First-principles data

- Cu1 Ge1 Sc1 (space group #157), substitutional silicon on the germanium site (Si(Ge)) (next to 3 Cu and 6 Sc), on 1 of 9 sublattice sites: PBEsol substitutional energy 0.0 eV
- Sc4BiAsSe2 (space group P2/m), P substituting for Se (site 2 of 2), 1 in 8: PBEsol substitutional energy -0.1 eV